{"formula": "hexagonal La2O3", "sg": "P-3m1, trigonal", "case": "Si at the La position (Si_La), net spin moment: 1 μB for charge 0, 0 μB for charge -1, metastable defect configuration for charge -1", "xc": "HSE06 hybrid DFT", "remark": "one charge is never the lowest (negative U); depends on the cell's size; such values missed their lab check", "relaxation energy (charge 0, from the geometry of charge -1) [eV]": 0.75, "Huang Rhys factor (charge 0, from the geometry of charge -1)": 23, "effective phonon energy (charge 0, along the 0/-1 configuration coordinate) [meV]": 24, "effective phonon energy (charge -1, along the 0/-1 configuration coordinate) [meV]": 23}
{"formula": "Sb interstitial in amorphous SiBCN with an H content of 8%", "case": "in the 0 charge state, mean over the most stable site of each cell", "xc": "r2SCAN+rVV10 on r2SCAN geometries", "remark": "not checked against measurements; the glass is a bond-switching model; the guest binds to a flaw of the glass in some cells; the glass settled further in some cells; an electronic state is unsure", "solution energy (against bulk Sb) [eV]": 0.97, "solution energy (against a free Sb atom) [eV]": -1.82}
{"formula": "C", "sg": "Fd-3m", "case": "Ga on C's site, charge 0, spin 1/2, about C3v symmetry, nucleus: C with 4 C at 1.53 to 1.55 Å, 2.34 Å from the atom with the most spin, mean of 3 alike", "xc": "r2SCAN on HSE06 geometries", "remark": "in a test radical the isotropic part was over 25% off the all-electron value", "isotropic ¹³C hyperfine coupling a [MHz]": 20.7, "axial ¹³C hyperfine coupling b (A∥ = a + 2b) [MHz]": 5.61}
{"formula": "indium on the silicon site near the Si4O5N2/silicon(001) interface", "case": "distance from interface 1 into the Si: 3.4 Å", "xc": "TASK", "remark": "one site in one model; one charge is only metastable; the same calculation in HSE06 missed its lab check", "transition level above valence band of Si (0/-1) [eV]": -0.06}
{"formula": "non-polar Pbcn phase of HfO2 with 6.25% of the cations replaced by Ti", "case": "lattice-matched to the polar phase's (001) plane under 0% biaxial strain, own minimum-energy orientation, cation disorder from a single Hf30Ti2O64 SQS", "xc": "r2SCAN+rVV10", "volume per cation site [Å³]": 36.52, "mean in-plane stress (positive if tensile) [GPa]": 5.5}
{"formula": "O at an interstitial site in amorphous In-Ga-Zn oxide (In:Ga:Zn = 2:1:2 at. ratio)", "case": "site hosting a peroxide anion at net defect charge 0, cation–O distances 2.00 Å (Zn) and 2.14 Å (In) for one atom, 1.93 Å (Zn) and 2.27 Å (In) for the other, electron chemical potential at the CBM, ½O2 reference state", "xc": "HISS", "remark": "a learned potential made the glass; not checked against measurements, and a related check on crystals missed; one site in one model; includes a lasting rearrangement of the glass", "formation energy (charge -2) [eV]": -0.99}
{"formula": "OH-terminated amorphous Al2O3 (7.2 OH nm⁻²)", "case": "C atom (bonded to 2 H and 2 C; C-C 1.52 to 1.53 Å) of intact adsorbed BuPO3H2, coverage 0.45 × 10¹⁴ cm⁻²", "xc": "r2SCAN ΔSCF on r2SCAN+rVV10 geometries", "remark": "not checked against measurements; one small patch, and a learned potential made the glass; the surface is metastable, as it has a lower form", "core-level C 1s binding-energy shift (relative to C bonded to 2 H and 2 C in gaseous BuPO3H2, 1.52 and 1.52 Å from its heavy neighbours) [eV]": -0.68, "initial-state part of the C 1s shift (relative to C bonded to 2 H and 2 C in gaseous BuPO3H2, 1.52 and 1.52 Å from its heavy neighbours) [eV]": 0.14, "final-state (screening) part of the C 1s shift (relative to C bonded to 2 H and 2 C in gaseous BuPO3H2, 1.52 and 1.52 Å from its heavy neighbours) [eV]": -0.82}
{"formula": "4H-SiC", "sg": "P6_3mc, hexagonal", "case": "C-O pair (C_Si–O_C), 4H polytype, charge +1, Cs symmetry, atom: the defect's C, with 3 C as neighbours", "xc": "r2SCAN meta-GGA", "on-site force constant (stiffest axis, with all other atoms held) [eV/Å²]": 27.0, "on-site force constant (middle axis, with all other atoms held) [eV/Å²]": 26.6, "on-site force constant (softest axis, with all other atoms held) [eV/Å²]": 9.79}
{"formula": "non-crystalline In–Ga–Zn oxide with [In]:[Ga]:[Zn] = 1:1:4", "case": "O atom (neighbours Ga at 1.87 Å (which has 4 O), Zn at 2.00 Å (4 O), Zn at 2.07 Å (4 O), Zn at 2.15 Å (4 O); 3.15 Å from the defect) at an O vacancy (charge +2; the missing O was bonded to 1 In, 1 Ga and 2 Zn; nearest metals Zn at 2.6 Å, In at 2.6 Å, Ga at 2.7 Å, Zn at 2.8 Å and Ga at 3.2 Å), 1 eV line broadening, absolute energy scale set by the measured peak of ZnO", "xc": "r2SCAN with half a core hole", "remark": "such values missed their lab check; a learned potential made the glass", "onset of the O K-edge absorption (where the cross-section reaches 0.25 Mb) [eV]": 532.26, "centroid of the O K-edge absorption (over 528 to 548 eV) [eV]": 538.61, "peak energy of the O K-edge absorption (1st of 4 peaks) [eV]": 534.1, "peak energy of the O K-edge absorption (2nd of 4 peaks) [eV]": 536.7, "peak energy of the O K-edge absorption (3rd of 4 peaks) [eV]": 541.6, "peak energy of the O K-edge absorption (4th of 4 peaks) [eV]": 544.2}
{"formula": "anatase (TiO2)", "case": "Y at the Ti position (Y_Ti), total magnetization (μB): 1 for q = 0, 0 for q = -1", "xc": "DD-r2SCAN", "remark": "the same atoms are lower as another defect; such values missed their lab check", "vertical emission energy if radiative (electron capture at charge 0) [eV]": 1.21}
{"formula": "NiCp(NO) adsorbed on Ni/Si-terminated NiSi(111) precovered with 5.2 CH3 per nm²", "case": "slab cell with a surface area of 1.16 nm²", "xc": "rev-vdW-DF2", "remark": "the layer rearranges into a higher form than its reference, and a lower one may exist; an adsorbed state may be short-lived", "net Bader charge on the adsorbate [e]": -2.01, "work function change on adsorption [eV]": -0.07, "highest harmonic wavenumber of the adsorbate [cm-1]": 3183}
{"formula": "surface reaction HCOOH* → COOH* + H* over Mo(110) in the presence of 2.3 adsorbed acac groups per nm²", "case": "1.75 nm² cell, acac: acetylacetonate", "xc": "harmonic transition-state theory on r2SCAN+rVV10//rev-vdW-DF2", "remark": "the same calculation in rev-vdW-DF2 missed its lab check on clean surfaces' barriers; the layer has a lower arrangement that the search missed; any barrier to entering the layer is left out; the saddle is mainly another motion than the bond's breaking", "log10 of the reaction probability per collision from the gas (300 °C, if the layer doesn't block it)": 0.0}